Relaxed structures from a DFT study of Y on Mo's site beside an adatom of H in free-standing monolayer 2H-MoS2

They can include metastable forms and reference structures, such as a clean host or a free molecule. Learned potentials proposed many of the starting structures, and made any amorphous part.

A slab (HMo35S72Y, charge -1, net moment 1 μB), relaxed in r2SCAN+rVV10:
109
Lattice="19.0338 0 0 -9.5169 16.4837 0 0 0 19" pbc="T T F"
S -7.723 15.445 7.309
S 7.725 15.446 7.309
S 3.183 1.839 7.404
S 6.357 1.838 7.387
S 9.517 1.836 7.385
S 12.678 1.838 7.386
S 15.852 1.839 7.404
S 0.001 2.058 7.357
S 4.765 4.592 7.392
S 7.934 4.586 7.386
S 11.101 4.586 7.386
S 14.269 4.592 7.392
S -1.609 4.653 7.386
S 1.61 4.653 7.386
S -3.174 7.347 7.385
S 3.175 7.347 7.385
S 6.347 7.33 7.386
S 9.517 7.33 7.385
S 12.688 7.33 7.386
S 0.001 7.353 7.386
S -4.736 10.057 7.379
S -1.578 10.074 7.381
S 1.579 10.074 7.381
S 4.737 10.057 7.379
S 7.929 10.071 7.381
S 11.106 10.071 7.382
S -6.267 12.758 7.37
S -3.137 12.803 7.376
S 0.001 12.811 7.379
S 3.138 12.803 7.375
S 6.269 12.757 7.369
S 9.517 12.839 7.401
S -4.678 15.55 7.377
S -1.563 15.56 7.377
S 1.564 15.56 7.376
S 4.679 15.55 7.377
Mo 4.773 2.756 8.944
Mo 7.938 2.754 8.941
Mo 11.097 2.754 8.94
Mo 14.262 2.756 8.944
Mo -1.638 2.86 8.949
Mo 1.639 2.859 8.949
Mo 0.001 5.542 8.947
Mo 6.352 5.503 8.944
Mo 9.517 5.501 8.941
Mo 12.683 5.503 8.944
Mo -4.755 8.245 8.944
Mo 4.756 8.245 8.943
Mo 7.932 8.245 8.94
Mo 11.103 8.245 8.94
Mo -1.586 8.258 8.946
Mo 1.587 8.258 8.946
Mo -6.314 10.957 8.937
Mo -3.154 10.981 8.941
Mo 0.001 10.988 8.942
Mo 3.155 10.981 8.941
Mo 6.315 10.956 8.937
Mo 9.517 10.992 8.933
Mo -7.821 13.67 8.925
Mo -4.705 13.709 8.936
Mo -1.569 13.729 8.939
Mo 1.57 13.728 8.939
Mo 4.706 13.709 8.935
Mo 7.823 13.67 8.925
Mo -6.244 16.464 8.933
Mo -3.126 16.477 8.938
Mo 0.001 16.481 8.939
Mo 3.127 16.477 8.938
Mo 6.246 16.464 8.933
Y 9.518 16.461 8.885
Mo -3.188 5.539 8.951
Mo 3.189 5.539 8.951
S 3.194 1.828 10.482
S 6.361 1.833 10.495
S 9.518 1.835 10.496
S 12.674 1.833 10.494
S 15.841 1.828 10.481
S 0 2.012 10.535
S 4.773 4.591 10.501
S 7.936 4.584 10.498
S 11.099 4.584 10.498
S 14.262 4.591 10.501
S -1.612 4.66 10.513
S 1.613 4.66 10.513
S 6.35 7.333 10.498
S 9.517 7.332 10.496
S 12.685 7.333 10.498
S -3.178 7.355 10.509
S 0.001 7.357 10.508
S 3.179 7.355 10.508
S -4.74 10.063 10.502
S -1.579 10.078 10.505
S 1.58 10.079 10.505
S 4.741 10.063 10.502
S 7.932 10.077 10.492
S 11.103 10.077 10.492
S -6.277 12.766 10.497
S -3.141 12.807 10.502
S 0.001 12.814 10.502
S 3.142 12.807 10.502
S 6.278 12.766 10.496
S 9.517 12.847 10.455
S -7.744 15.458 10.526
S -4.684 15.55 10.495
S 4.685 15.55 10.494
S 7.745 15.458 10.525
S -1.564 15.56 10.502
S 1.565 15.56 10.501
H 0.003 2.706 11.691

A slab (HMo35S72Y, charge -1, net moment 1 μB), relaxed in r2SCAN+rVV10:
109
Lattice="19.0338 0 0 -9.5169 16.4837 0 0 0 19" pbc="T T F"
S 12.69 1.828 7.746
S 0.003 2.067 7.662
S 11.109 4.575 7.75
S 14.279 4.579 7.747
S -1.599 4.674 7.733
S 1.614 4.653 7.741
S 3.176 7.35 7.743
S 6.348 7.323 7.749
S -3.174 7.352 7.748
S 0.002 7.364 7.744
S 1.576 10.079 7.748
S 4.739 10.057 7.742
S 3.14 12.799 7.743
S 6.293 12.759 7.741
S -7.716 15.444 7.694
S 7.727 15.448 7.662
S 4.669 15.531 7.733
S 1.562 15.556 7.748
S 3.19 1.834 7.77
S 6.361 1.83 7.759
S 9.523 1.828 7.753
S 15.884 1.818 7.762
S 4.771 4.586 7.752
S 7.94 4.576 7.751
S 9.523 7.318 7.75
S 12.695 7.321 7.753
S -4.743 10.065 7.756
S -1.586 10.083 7.754
S 7.93 10.058 7.751
S 11.113 10.059 7.758
S -6.307 12.774 7.769
S -3.163 12.815 7.767
S -0.009 12.815 7.754
S 9.523 12.803 7.769
S -4.699 15.558 7.769
S -1.572 15.559 7.756
Y -9.49 16.469 9.213
Mo 3.269 0.007 9.329
Mo 7.944 2.749 9.31
Mo 11.11 2.744 9.305
Mo 14.284 2.742 9.297
Mo 1.628 2.835 9.294
Mo 4.777 2.757 9.312
Mo -1.579 2.868 9.284
Mo -3.182 5.531 9.303
Mo 0.006 5.549 9.301
Mo 3.19 5.537 9.304
Mo 6.355 5.496 9.305
Mo 9.524 5.49 9.306
Mo 12.695 5.49 9.305
Mo -4.754 8.242 9.312
Mo 4.757 8.243 9.305
Mo 7.934 8.231 9.304
Mo 11.108 8.229 9.309
Mo -1.585 8.26 9.31
Mo 1.588 8.26 9.307
Mo -6.319 10.954 9.321
Mo -3.163 10.983 9.32
Mo -0.003 10.99 9.313
Mo 3.157 10.978 9.307
Mo 6.317 10.952 9.303
Mo 9.517 10.968 9.311
Mo 11.144 13.649 9.328
Mo -4.733 13.721 9.329
Mo -1.577 13.731 9.32
Mo 1.571 13.725 9.31
Mo 4.713 13.703 9.3
Mo 7.875 13.656 9.293
Mo 6.244 16.416 9.284
Mo -3.129 16.479 9.322
Mo 0.002 16.479 9.312
Mo 3.135 16.473 9.303
S 15.894 1.812 10.813
S 6.364 1.841 10.869
S 9.528 1.833 10.865
S 12.698 1.829 10.857
S 3.187 1.861 10.856
S 0.008 2.023 10.881
S 1.609 4.644 10.858
S 4.77 4.594 10.861
S 7.94 4.581 10.863
S 11.11 4.574 10.861
S 14.282 4.571 10.857
S -1.594 4.654 10.861
S -3.172 7.343 10.869
S 3.177 7.347 10.867
S 6.348 7.324 10.86
S 9.52 7.317 10.862
S 12.693 7.315 10.864
S 0.004 7.356 10.868
S -4.741 10.054 10.879
S -1.58 10.076 10.875
S 1.581 10.076 10.87
S 4.742 10.059 10.867
S 7.923 10.055 10.86
S 11.105 10.051 10.868
S -6.304 12.755 10.886
S -3.154 12.809 10.883
S 0 12.813 10.875
S 3.148 12.801 10.868
S 6.299 12.768 10.857
S 9.498 12.792 10.856
S 4.689 15.537 10.86
S 7.768 15.465 10.88
S -4.681 15.564 10.887
S -1.56 15.562 10.88
S 1.572 15.558 10.869
S -7.679 15.423 11.058
H -8.852 16.106 11.338

A slab (HMo35S72Y, charge -1, net moment 1 μB), relaxed in HSE06:
109
Lattice="18.902 0 0 -9.451 16.3696 0 0 0 19" pbc="T T F"
S -7.663 15.336 7.314
S 7.664 15.336 7.313
S 3.164 1.829 7.418
S 6.314 1.826 7.399
S 9.451 1.824 7.397
S 12.588 1.826 7.399
S 15.738 1.83 7.418
S 0 2.049 7.353
S -1.598 4.615 7.4
S 1.598 4.615 7.4
S 4.732 4.562 7.405
S 7.879 4.555 7.398
S 11.024 4.555 7.398
S 14.17 4.563 7.405
S -3.152 7.295 7.397
S 0 7.299 7.399
S 3.152 7.295 7.397
S 6.302 7.28 7.398
S 9.451 7.279 7.396
S 12.6 7.28 7.398
S -4.702 9.987 7.39
S -1.567 10.003 7.393
S 1.567 10.003 7.393
S 4.703 9.987 7.39
S 7.874 10.002 7.392
S 11.029 10.002 7.392
S -6.219 12.669 7.377
S -3.114 12.716 7.386
S 0 12.723 7.39
S 3.115 12.716 7.386
S 6.22 12.669 7.377
S 9.451 12.755 7.414
S -4.647 15.446 7.389
S 4.647 15.446 7.388
S -1.552 15.453 7.389
S 1.553 15.453 7.388
Mo 4.742 2.739 8.95
Mo 7.883 2.736 8.945
Mo 11.019 2.737 8.945
Mo 14.16 2.739 8.949
Mo 6.309 5.467 8.948
Mo 9.451 5.464 8.945
Mo 12.594 5.467 8.948
Mo -4.722 8.188 8.947
Mo -1.575 8.2 8.95
Mo 1.576 8.2 8.95
Mo 4.722 8.188 8.947
Mo 7.877 8.19 8.943
Mo 11.026 8.19 8.943
Mo -6.271 10.881 8.939
Mo -3.132 10.906 8.944
Mo 0 10.912 8.945
Mo 3.133 10.906 8.943
Mo 6.271 10.881 8.939
Mo 9.451 10.917 8.935
Mo -7.756 13.575 8.927
Mo -4.672 13.615 8.938
Mo -1.558 13.634 8.943
Mo 1.558 13.634 8.942
Mo 4.672 13.615 8.938
Mo 7.757 13.575 8.926
Mo -6.199 16.358 8.938
Mo -3.104 16.363 8.943
Mo 0 16.368 8.943
Mo 3.104 16.363 8.942
Mo 6.199 16.358 8.937
Y 9.452 16.354 8.883
Mo -1.629 2.835 8.956
Mo 1.629 2.835 8.956
Mo -3.165 5.5 8.956
Mo 0 5.501 8.953
Mo 3.166 5.5 8.956
S 9.451 12.764 10.443
S 3.177 1.816 10.479
S 6.319 1.821 10.491
S 9.451 1.823 10.492
S 12.584 1.821 10.491
S 15.725 1.816 10.479
S 0 1.996 10.538
S -1.601 4.626 10.51
S 1.601 4.626 10.51
S 4.74 4.562 10.498
S 7.882 4.554 10.494
S 11.021 4.554 10.494
S 14.162 4.562 10.498
S -3.156 7.305 10.504
S 0 7.305 10.504
S 3.156 7.305 10.504
S 6.306 7.284 10.494
S 9.451 7.283 10.491
S 12.596 7.284 10.493
S -4.707 9.994 10.496
S -1.568 10.009 10.5
S 1.569 10.009 10.5
S 4.707 9.994 10.496
S 7.877 10.009 10.486
S 11.025 10.009 10.486
S -6.23 12.677 10.493
S -3.119 12.719 10.496
S 0 12.726 10.497
S 3.119 12.719 10.496
S 6.23 12.677 10.492
S -7.688 15.347 10.522
S 7.688 15.347 10.522
S -4.653 15.443 10.49
S 4.653 15.443 10.49
S -1.553 15.453 10.497
S 1.554 15.453 10.497
H 0.002 2.697 11.687

A slab (HMo35S72Y, charge -1, net moment 1 μB), relaxed in HSE06:
109
Lattice="18.902 0 0 -9.451 16.3696 0 0 0 19" pbc="T T F"
S 0.002 2.061 7.664
S -1.588 4.646 7.737
S 1.602 4.62 7.748
S 6.25 12.672 7.748
S -7.659 15.335 7.691
S 7.667 15.337 7.664
S 4.634 15.421 7.737
S 3.169 1.822 7.779
S 6.317 1.817 7.766
S 9.455 1.817 7.759
S 12.6 1.816 7.752
S 15.774 1.806 7.769
S 7.884 4.546 7.757
S 11.03 4.545 7.756
S 14.178 4.549 7.752
S 4.737 4.556 7.759
S -3.154 7.304 7.754
S 0.001 7.315 7.75
S 3.153 7.3 7.75
S 6.303 7.274 7.756
S 9.456 7.269 7.757
S 12.605 7.273 7.76
S -4.712 9.998 7.764
S -1.578 10.016 7.761
S 1.563 10.01 7.755
S 4.705 9.989 7.75
S 7.874 9.989 7.759
S 11.036 9.991 7.767
S -6.267 12.689 7.779
S -3.146 12.729 7.776
S -0.012 12.728 7.761
S 3.116 12.711 7.75
S 9.457 12.714 7.779
S 1.549 15.449 7.754
S -4.671 15.452 7.778
S -1.563 15.451 7.764
Y -9.422 16.354 9.213
Mo 3.246 0.009 9.331
Mo 4.744 2.74 9.311
Mo 7.888 2.732 9.308
Mo 11.032 2.726 9.303
Mo 14.182 2.725 9.293
Mo 1.621 2.816 9.293
Mo -1.568 2.856 9.281
Mo -3.161 5.495 9.3
Mo 0.004 5.513 9.299
Mo 3.167 5.499 9.302
Mo 6.311 5.46 9.304
Mo 9.457 5.453 9.304
Mo 12.606 5.453 9.303
Mo -4.723 8.187 9.311
Mo -1.575 8.205 9.309
Mo 1.576 8.203 9.306
Mo 4.722 8.187 9.304
Mo 7.878 8.174 9.304
Mo 11.029 8.172 9.309
Mo -6.277 10.879 9.322
Mo -3.144 10.909 9.32
Mo -0.005 10.916 9.312
Mo 3.134 10.903 9.306
Mo 6.272 10.877 9.302
Mo 9.45 10.891 9.312
Mo -4.703 13.629 9.332
Mo -1.569 13.637 9.32
Mo 1.558 13.631 9.308
Mo 4.679 13.609 9.299
Mo 7.822 13.558 9.293
Mo 11.065 13.555 9.331
Mo 6.194 16.299 9.281
Mo -3.109 16.366 9.321
Mo 0 16.366 9.31
Mo 3.112 16.36 9.3
S 12.609 1.817 10.846
S 15.785 1.799 10.799
S 3.165 1.852 10.847
S 14.181 4.541 10.846
S 1.597 4.612 10.848
S 6.255 12.681 10.848
S 9.429 12.702 10.848
S 6.321 1.829 10.86
S 9.461 1.821 10.855
S 0.004 2.017 10.875
S 11.032 4.543 10.85
S -1.584 4.626 10.851
S 4.736 4.565 10.851
S 7.884 4.55 10.853
S -3.151 7.293 10.859
S 0.003 7.306 10.859
S 3.153 7.297 10.858
S 6.303 7.274 10.851
S 9.452 7.266 10.854
S 12.604 7.265 10.855
S -4.71 9.985 10.871
S -1.571 10.008 10.867
S 1.569 10.007 10.861
S 4.708 9.99 10.858
S 7.866 9.985 10.852
S 11.027 9.981 10.861
S -6.263 12.667 10.881
S -3.134 12.722 10.876
S -0.001 12.726 10.866
S 3.125 12.714 10.859
S 4.653 15.428 10.851
S 7.707 15.358 10.874
S -4.649 15.46 10.881
S -1.551 15.455 10.871
S 1.559 15.452 10.859
S -7.619 15.313 11.054
H -8.788 15.996 11.336

A slab (HMo35S72Y, charge -2), relaxed in r2SCAN+rVV10:
109
Lattice="19.0338 0 0 -9.5169 16.4837 0 0 0 19" pbc="T T F"
S -0.007 2.047 7.313
S -7.747 15.452 7.313
S 3.162 1.825 7.41
S 6.347 1.826 7.392
S 9.515 1.828 7.396
S 12.681 1.827 7.405
S 15.863 1.833 7.427
S -1.605 4.645 7.394
S 1.597 4.648 7.384
S 4.755 4.582 7.392
S 7.928 4.576 7.394
S 11.099 4.576 7.399
S 14.27 4.581 7.403
S -3.175 7.345 7.391
S 3.17 7.348 7.387
S 6.341 7.324 7.395
S 9.513 7.322 7.398
S 12.687 7.324 7.399
S -0.002 7.357 7.387
S -4.742 10.06 7.391
S -1.58 10.076 7.389
S 1.58 10.078 7.389
S 4.742 10.062 7.393
S 7.923 10.067 7.404
S 11.103 10.066 7.402
S -6.295 12.77 7.393
S -3.146 12.802 7.387
S 0.002 12.812 7.389
S 3.149 12.807 7.393
S 6.296 12.772 7.392
S 9.52 12.819 7.425
S -4.692 15.541 7.383
S 4.693 15.549 7.393
S 7.756 15.466 7.359
S -1.567 15.554 7.387
S 1.569 15.558 7.394
Y 0.043 0.024 8.934
Mo 4.758 2.746 8.944
Mo 7.929 2.744 8.948
Mo 1.606 2.845 8.944
Mo -0.001 5.546 8.949
Mo 3.177 5.533 8.946
Mo 6.341 5.493 8.948
Mo 1.584 8.259 8.949
Mo 0 10.988 8.95
Mo -4.714 13.708 8.949
Mo -1.572 13.724 8.949
Mo -6.249 16.45 8.944
Mo -3.136 16.467 8.946
Mo 11.095 2.745 8.954
Mo 14.265 2.749 8.96
Mo -1.613 2.841 8.955
Mo -3.184 5.534 8.954
Mo 9.512 5.491 8.951
Mo 12.683 5.495 8.954
Mo -4.755 8.243 8.952
Mo 4.75 8.242 8.95
Mo 7.925 8.235 8.954
Mo 11.101 8.235 8.953
Mo -1.586 8.259 8.95
Mo -6.315 10.958 8.953
Mo -3.157 10.979 8.95
Mo 3.157 10.98 8.953
Mo 6.313 10.959 8.959
Mo 9.514 10.978 8.959
Mo 7.855 13.644 8.963
Mo -7.862 13.664 8.954
Mo 1.571 13.726 8.953
Mo 4.717 13.712 8.955
Mo -0.003 16.475 8.951
Mo 3.131 16.47 8.96
Mo 6.228 16.463 8.963
S 3.163 1.825 10.476
S 6.343 1.826 10.499
S 9.509 1.828 10.506
S 12.674 1.83 10.512
S 15.862 1.846 10.496
S -1.601 4.649 10.512
S 1.6 4.646 10.508
S 4.754 4.579 10.499
S 7.924 4.574 10.503
S 11.096 4.577 10.507
S 14.269 4.588 10.509
S -3.173 7.348 10.513
S 3.169 7.344 10.509
S 6.338 7.32 10.505
S 9.513 7.32 10.507
S 12.688 7.325 10.508
S 0 7.356 10.512
S -4.739 10.061 10.513
S -1.579 10.076 10.511
S 1.578 10.075 10.512
S 4.734 10.055 10.515
S 7.923 10.06 10.511
S 11.109 10.063 10.507
S -6.291 12.772 10.511
S -3.146 12.804 10.511
S -0.002 12.811 10.512
S 3.144 12.803 10.515
S 6.285 12.762 10.525
S 9.53 12.812 10.496
S -4.693 15.545 10.508
S 4.679 15.544 10.525
S 7.785 15.483 10.546
S -1.572 15.555 10.51
S 1.559 15.555 10.515
S 0.002 2.043 10.573
S -7.746 15.462 10.572
H 7.159 15.122 11.687

A slab (HMo35S72Y, charge -2), relaxed in r2SCAN+rVV10:
109
Lattice="19.0338 0 0 -9.5169 16.4837 0 0 0 19" pbc="T T F"
S -0.011 2.055 7.671
S -7.741 15.446 7.671
S 7.729 15.451 7.711
S 3.162 1.825 7.783
S 6.346 1.825 7.772
S 9.514 1.827 7.777
S 12.681 1.827 7.784
S 15.859 1.829 7.804
S -1.607 4.646 7.771
S 1.596 4.647 7.763
S 4.754 4.582 7.773
S 7.927 4.576 7.775
S 11.098 4.576 7.778
S 14.27 4.582 7.781
S -3.173 7.347 7.772
S 3.171 7.348 7.771
S 6.34 7.325 7.778
S 9.513 7.322 7.778
S 12.688 7.325 7.778
S 0 7.357 7.77
S -4.74 10.061 7.772
S -1.577 10.078 7.773
S 1.584 10.081 7.776
S 4.743 10.066 7.779
S 7.923 10.067 7.785
S 11.104 10.066 7.781
S -6.296 12.768 7.771
S -3.145 12.804 7.77
S 0.006 12.814 7.776
S 3.161 12.813 7.787
S 6.307 12.778 7.787
S 9.514 12.819 7.804
S -4.694 15.542 7.762
S -1.567 15.554 7.771
S 1.572 15.557 7.779
S 4.703 15.555 7.787
Y 0.003 0.001 9.251
Mo 4.755 2.745 9.322
Mo 7.928 2.744 9.329
Mo 11.095 2.746 9.334
Mo -1.616 2.834 9.324
Mo 1.6 2.834 9.314
Mo 14.264 2.752 9.339
Mo -3.184 5.533 9.333
Mo -0.002 5.542 9.328
Mo 3.176 5.53 9.327
Mo 6.34 5.492 9.329
Mo 9.512 5.491 9.331
Mo 12.683 5.496 9.332
Mo -4.754 8.244 9.333
Mo 4.751 8.242 9.335
Mo 7.926 8.234 9.335
Mo 11.102 8.235 9.333
Mo -1.585 8.258 9.333
Mo 1.585 8.259 9.334
Mo -6.316 10.959 9.333
Mo -3.156 10.981 9.333
Mo 0.002 10.99 9.336
Mo 3.161 10.983 9.341
Mo 6.317 10.959 9.344
Mo 9.516 10.976 9.34
Mo -7.869 13.666 9.324
Mo -4.718 13.71 9.328
Mo -1.571 13.726 9.333
Mo 1.576 13.729 9.341
Mo 4.73 13.719 9.35
Mo -6.261 16.451 9.314
Mo -3.139 16.468 9.327
Mo -0.003 16.476 9.334
Mo 3.134 16.474 9.344
Mo 7.876 13.659 9.352
Mo 6.251 16.474 9.352
S 3.158 1.822 10.851
S 6.34 1.826 10.879
S 9.508 1.83 10.887
S 12.675 1.835 10.893
S 15.858 1.852 10.879
S -0.006 2.013 10.93
S -1.601 4.64 10.887
S 1.596 4.633 10.884
S 4.752 4.576 10.879
S 7.924 4.574 10.884
S 11.097 4.578 10.887
S 14.269 4.589 10.888
S -3.173 7.346 10.894
S 3.169 7.34 10.893
S 6.34 7.318 10.887
S 9.514 7.319 10.887
S 12.688 7.324 10.887
S 0 7.352 10.893
S -4.74 10.062 10.894
S -1.579 10.076 10.895
S 1.58 10.076 10.898
S 4.739 10.056 10.901
S 7.927 10.058 10.893
S 11.11 10.062 10.888
S -6.298 12.776 10.887
S -3.149 12.807 10.893
S 0 12.813 10.897
S 3.151 12.808 10.904
S 6.299 12.761 10.912
S 9.534 12.807 10.88
S -7.775 15.471 10.93
S -4.705 15.548 10.884
S -1.575 15.557 10.892
S 1.562 15.559 10.9
S 4.684 15.558 10.911
S 7.698 15.433 11.066
H 8.893 16.125 11.329

A slab (HMo35S72Y, charge -2), relaxed in HSE06:
109
Lattice="18.902 0 0 -9.451 16.3696 0 0 0 19" pbc="T T F"
S -0.008 2.04 7.32
S -7.687 15.342 7.32
S 3.142 1.814 7.421
S 6.304 1.814 7.402
S 9.449 1.816 7.405
S 12.593 1.815 7.414
S 15.752 1.824 7.438
S 7.873 4.545 7.404
S 11.022 4.545 7.408
S -1.594 4.614 7.404
S 1.586 4.616 7.394
S 4.723 4.551 7.402
S 14.17 4.551 7.412
S -3.153 7.296 7.4
S -0.002 7.306 7.397
S 3.149 7.297 7.396
S 6.297 7.274 7.405
S 9.447 7.272 7.408
S 12.599 7.274 7.408
S -4.709 9.991 7.4
S -1.569 10.007 7.398
S 1.57 10.008 7.398
S 4.709 9.993 7.402
S 7.868 9.997 7.413
S 11.027 9.996 7.412
S -6.252 12.682 7.403
S -3.125 12.715 7.397
S 0.002 12.724 7.398
S 3.129 12.719 7.403
S 6.254 12.685 7.403
S 9.456 12.729 7.437
S -4.659 15.435 7.394
S -1.557 15.447 7.396
S 4.662 15.444 7.404
S 7.697 15.357 7.365
S 1.558 15.451 7.403
Y 0.042 0.024 8.933
Mo 4.727 2.729 8.946
Mo 7.875 2.726 8.949
Mo 1.597 2.826 8.945
Mo 3.156 5.496 8.947
Mo 6.298 5.456 8.949
Mo -6.204 16.34 8.946
Mo -3.113 16.354 8.948
Mo 11.018 2.727 8.955
Mo 14.164 2.733 8.961
Mo -1.605 2.824 8.957
Mo -3.162 5.497 8.955
Mo -0.001 5.508 8.951
Mo 9.446 5.454 8.952
Mo 12.595 5.458 8.955
Mo -4.722 8.187 8.954
Mo -1.575 8.202 8.952
Mo 1.573 8.202 8.95
Mo 4.717 8.186 8.952
Mo 7.871 8.178 8.955
Mo 11.024 8.178 8.955
Mo -6.271 10.882 8.955
Mo -3.135 10.904 8.952
Mo 0.001 10.913 8.951
Mo 3.135 10.905 8.954
Mo 6.269 10.883 8.961
Mo 9.449 10.9 8.961
Mo 7.803 13.548 8.966
Mo -7.808 13.567 8.956
Mo -4.681 13.614 8.951
Mo -1.561 13.63 8.95
Mo 1.561 13.632 8.954
Mo 4.685 13.618 8.957
Mo -0.003 16.362 8.952
Mo 3.108 16.357 8.961
Mo 6.183 16.352 8.967
S 3.143 1.814 10.469
S 6.301 1.814 10.492
S 9.443 1.816 10.498
S 12.585 1.819 10.505
S 15.75 1.838 10.489
S 4.722 4.549 10.492
S 7.87 4.544 10.496
S 11.019 4.547 10.5
S -1.59 4.618 10.505
S 1.589 4.613 10.501
S 14.17 4.558 10.502
S -3.151 7.298 10.506
S 0 7.305 10.505
S 3.147 7.293 10.503
S 6.295 7.269 10.498
S 9.447 7.269 10.5
S 12.6 7.275 10.501
S -4.706 9.992 10.506
S -1.568 10.007 10.504
S 1.567 10.006 10.504
S 4.701 9.985 10.507
S 7.868 9.989 10.504
S 11.032 9.992 10.501
S -6.247 12.683 10.505
S -3.124 12.716 10.504
S -0.001 12.723 10.504
S 3.123 12.716 10.508
S 6.242 12.673 10.518
S 9.467 12.721 10.488
S -4.661 15.439 10.501
S -1.561 15.448 10.503
S 1.547 15.448 10.508
S 4.645 15.438 10.518
S 7.727 15.374 10.541
S 0.001 2.035 10.569
S -7.688 15.353 10.569
H 7.107 15.013 11.68

A slab (HMo35S72Y, charge -2), relaxed in HSE06:
109
Lattice="18.902 0 0 -9.451 16.3696 0 0 0 19" pbc="T T F"
S -0.011 2.051 7.68
S -7.68 15.334 7.68
S 7.67 15.341 7.719
S 3.144 1.815 7.797
S 6.305 1.814 7.787
S 9.45 1.815 7.794
S 12.592 1.816 7.8
S 15.748 1.82 7.82
S 7.874 4.546 7.79
S 11.023 4.546 7.794
S -1.595 4.616 7.787
S 1.587 4.617 7.777
S 4.724 4.553 7.787
S 14.171 4.553 7.797
S -3.15 7.298 7.789
S 0.001 7.308 7.787
S 3.15 7.299 7.787
S 6.297 7.276 7.794
S 9.449 7.273 7.794
S 12.602 7.276 7.794
S -4.706 9.992 7.789
S -1.565 10.009 7.791
S 1.575 10.013 7.794
S 4.711 9.997 7.796
S 7.869 9.997 7.801
S 11.029 9.996 7.797
S -6.25 12.679 7.787
S -3.122 12.716 7.787
S 0.008 12.726 7.794
S 3.141 12.726 7.804
S 6.265 12.691 7.804
S 9.451 12.728 7.82
S -4.659 15.435 7.777
S -1.555 15.448 7.787
S 4.672 15.449 7.804
S 1.562 15.45 7.796
Y 0.004 0.002 9.249
Mo 4.726 2.728 9.328
Mo 7.875 2.727 9.336
Mo 11.019 2.729 9.342
Mo 14.164 2.736 9.347
Mo -1.607 2.817 9.33
Mo 1.594 2.816 9.319
Mo -3.161 5.497 9.341
Mo -0.001 5.505 9.336
Mo 3.156 5.493 9.334
Mo 6.299 5.456 9.336
Mo 9.447 5.454 9.339
Mo 12.596 5.46 9.341
Mo -4.72 8.188 9.342
Mo -1.573 8.202 9.342
Mo 1.575 8.203 9.342
Mo 4.719 8.187 9.343
Mo 7.873 8.177 9.342
Mo 11.026 8.178 9.341
Mo -6.271 10.883 9.341
Mo -3.133 10.906 9.342
Mo 0.004 10.915 9.346
Mo 9.451 10.899 9.347
Mo -7.814 13.569 9.33
Mo -4.684 13.616 9.336
Mo -1.559 13.632 9.342
Mo -6.215 16.342 9.319
Mo -3.116 16.355 9.334
Mo -0.001 16.363 9.343
Mo 3.141 10.909 9.35
Mo 6.275 10.884 9.352
Mo 1.567 13.635 9.35
Mo 4.699 13.626 9.36
Mo 7.824 13.563 9.36
Mo 3.112 16.361 9.352
Mo 6.207 16.364 9.36
S 3.139 1.812 10.847
S 6.298 1.815 10.878
S 9.444 1.819 10.887
S 12.587 1.824 10.892
S 15.749 1.844 10.877
S -0.004 2.002 10.928
S 4.721 4.546 10.878
S 7.871 4.544 10.883
S 11.021 4.548 10.887
S -1.589 4.608 10.886
S 1.587 4.6 10.882
S 14.171 4.56 10.887
S -3.15 7.296 10.895
S 0.001 7.301 10.893
S 3.149 7.29 10.892
S 6.297 7.269 10.887
S 9.449 7.269 10.887
S 12.601 7.275 10.887
S -4.707 9.993 10.895
S -1.567 10.008 10.896
S 1.571 10.007 10.898
S 4.708 9.987 10.901
S 7.873 9.989 10.893
S 11.035 9.992 10.887
S -6.254 12.689 10.886
S -3.127 12.72 10.893
S 0.001 12.726 10.898
S 3.132 12.721 10.905
S 6.258 12.673 10.912
S 9.471 12.717 10.877
S -7.719 15.365 10.928
S -4.673 15.443 10.882
S -1.563 15.451 10.892
S 1.552 15.453 10.901
S 4.653 15.453 10.912
S 7.64 15.324 11.063
H 8.832 16.013 11.32
